DFT results

formula	symmetry	system	method	Voronoi spin population of the atom [electrons]	s-projected spin magnetization within the atom's PAW sphere [electrons]	p-orbital spin population in the atom's PAW sphere [electrons]	d-orbital spin population in the atom's PAW sphere [electrons]
diamond cubic Si	Fd-3m	Sb on Si's site next to interstitial Si, charge 0, spin 1/2, about Cs symmetry, nucleus: Si with 4 Si at 2.30 to 2.36 Å, 3.69 Å from the atom with the most spin, mean of 2 alike	HSE06	0.020	0.004	0.006	0.001